Simulation summary

| Compound | Symmetry | System | Method | Remark | Result |
|---|---|---|---|---|---|
| Sr2Rh3PdGe4 | P-4m2, #115 | - | GGA-PBEsol | - | electronic DOS in a window of about ±0.4 eV centered on the Fermi energy 0.618 states/eV per atom |
| Y5C | R-3m | - | r2SCAN+D3(BJ)+SOC | - | electronic DOS in a window of about ±0.4 eV centered on the Fermi energy 1.149 states/eV per atom |
| Mo3VS5Se3 | P3m1, #156 | - | rVV10 | - | electronic DOS in a window of about ±0.4 eV centered on the Fermi energy 0.150 states/eV per atom; electron spin polarization in an energy window around EF -30.61 %; highest spin moment of any atom 0.751 μ_B |
| NbMo3Se6Te2 | P3m1, #156 | neutral Mo antisite on the Se site (site 4 of 6), 36-atom simulation cell | MS-B86bl | doubtful: the cells may differ in a second way, such as a distortion that only some of them made, so their differences needn't come from the stated change | electronic DOS in a window of about ±0.4 eV centered on the Fermi energy 0.201 states/eV per atom |
| bcc Ta | - | substitutional Hf, 1/32 substitution | r²SCAN | - | electronic DOS in a window of about ±0.4 eV centered on the Fermi energy 1.274 states/eV per atom |
| NbW3Se4Te4 | P3m1 | Mo substituting for W (site 2 of 3), 1 in 9 | optB88-vdW | - | electronic DOS in a window of about ±0.4 eV centered on the Fermi energy 0.269 states/eV per atom |
| MgHf4InC2 | P-6m2 | - | HSE | - | electronic DOS in a window of about ±0.4 eV centered on the Fermi energy 0.343 states/eV per atom |
| Ga6S6Te2Se | C2/m | - | r2SCAN+D3(BJ) | - | electronic DOS in a window of about ±0.4 eV centered on the Fermi energy 0.224 states/eV per atom |
| La2Ag3GaAl4 | P-4m2, #115 | Pb at the Ga position, 1/4 substitution | DFT-LDA | - | electronic DOS in a window of about ±0.4 eV centered on the Fermi energy 0.454 states/eV per atom |
| Ga12Al4AsN13P2 | P3m1, #156 | middle impurity pair | r²SCAN | - | electronic DOS in a window of about ±0.4 eV centered on the Fermi energy 0.034 states/eV per atom |
| Ni2AuInSb | P3m1 | neutral Sb vacancy, 45-atom cell | DFT-LDA | - | electronic DOS in a window of about ±0.4 eV centered on the Fermi energy 0.515 states/eV per atom |
| MnRu3Ir2 | P2/m, #10 | - | GGA-PBEsol | - | electronic DOS in a window of about ±0.4 eV centered on the Fermi energy 1.014 states/eV per atom; electron spin polarization in an energy window around EF 2.19 %; highest spin moment of any atom 1.653 μ_B; formation energy referenced to the P2/m phases of MnIr5 and MnRu5 -41.11 meV/atom |
| Ti2NbZn | P4/mmm, #123 | - | rev-vdW-DF2 | - | electronic DOS in a window of about ±0.4 eV centered on the Fermi energy 1.064 states/eV per atom |
| TaNbAgS4 | - | neutral Ta vacancy in a sheet, 28-atom simulation cell | HSE12s+SOC | - | electronic DOS in a window of about ±0.4 eV centered on the Fermi energy 0.378 states/eV per atom |
| Ti3NSe | Cmcm, #63 | S at the Se position, 1/6 substitution | r²SCAN | - | electronic DOS in a window of about ±0.4 eV centered on the Fermi energy 0.586 states/eV per atom |
| TiCu2 | Fd-3m, #227 | Mg at the Ti position, 1/8 substitution | GGA-PBEsol | - | electronic DOS in a window of about ±0.4 eV centered on the Fermi energy 1.025 states/eV per atom; electron spin polarization in an energy window around EF 25.07 %; total magnetic moment per cell 10.37 μ_B; highest spin moment of any atom 1.128 μ_B |
| Ta2PdSe6 | C2/m, #12 | - | r2SCAN+rVV10 | - | electronic DOS in a window of about ±0.4 eV centered on the Fermi energy 0.151 states/eV per atom |
| AuSb | Pnma, #62 | In at the Sb position, 1/16 substitution | BEEF-vdW | - | electronic DOS in a window of about ±0.4 eV centered on the Fermi energy 0.382 states/eV per atom |
| V3Te | Pm-3n, #223 | Ta at the vanadium position, 1/24 substitution | r2SCAN+rVV10 | - | electronic DOS in a window of about ±0.4 eV centered on the Fermi energy 0.600 states/eV per atom |
| NbCu2 | P63/mmc | neutral Cu-on-Nb antisite, 36-atom cell | OFR2 | - | electronic DOS in a window of about ±0.4 eV centered on the Fermi energy 1.015 states/eV per atom |
| A15 Mo3Ge | - | Co at the Ge position, 1/8 substitution | r²SCAN | - | electronic DOS in a window of about ±0.4 eV centered on the Fermi energy 0.552 states/eV per atom |
| Ti5Rh3 | P63/mcm | - | SCAN | - | electronic DOS in a window of about ±0.4 eV centered on the Fermi energy 1.066 states/eV per atom |
| Mg2YPd5 | I4/mmm, #139 | - | HSEsol | - | electronic DOS in a window of about ±0.4 eV centered on the Fermi energy 0.261 states/eV per atom |
| ScPd5In4 | P4/mmm, #123 | neutral interstitial O atom, 40-atom simulation cell | r²SCAN | - | electronic DOS in a window of about ±0.4 eV centered on the Fermi energy 0.358 states/eV per atom |
| ZrPdTe4 | P-3m1, #164 | - | DFT-LDA | - | electronic DOS in a window of about ±0.4 eV centered on the Fermi energy 0.478 states/eV per atom |
| Co2Fe2PdPtNi2 | P2/m | - | GGA-PBEsol | - | electronic DOS in a window of about ±0.4 eV centered on the Fermi energy 0.931 states/eV per atom; electron spin polarization in an energy window around EF -59.45 %; highest spin moment of any atom 2.818 μ_B; formation energy referenced to the P2/m phases of CoFePdNi and CoFePtNi -1.204 meV/atom |
| Y5Zn2Bi | I4/mcm, #140 | neutral Zn antisite on the Y site (14-fold site), 32-atom simulation cell | GGA-PBEsol | - | electronic DOS in a window of about ±0.4 eV centered on the Fermi energy 0.849 states/eV per atom |
| WAl5 | P6322, #182 | Ir at the W position, 1/8 substitution | HISS | - | electronic DOS in a window of about ±0.4 eV centered on the Fermi energy 0.171 states/eV per atom |
| Ba3CaSn2O9 | P-3m1, #164 | neutral Ba vacancy (site 2 of 2), 30-atom simulation cell | AM05 | - | electronic DOS in a window of about ±0.4 eV centered on the Fermi energy 0.984 states/eV per atom |
| PtCuZn3 | C2/c, #15 | Au at the Cu position, 1/6 substitution | GGA-PBEsol | - | electronic DOS in a window of about ±0.4 eV centered on the Fermi energy 0.287 states/eV per atom |
| VNi2Zn | P4/mmm, #123 | Hg at the Zn position, 1/8 substitution | HSE | - | electronic DOS in a window of about ±0.4 eV centered on the Fermi energy 0.444 states/eV per atom |
| Y4NiPd15P8 | C2, #5 | - | r²SCAN | - | electronic DOS in a window of about ±0.4 eV centered on the Fermi energy 0.379 states/eV per atom |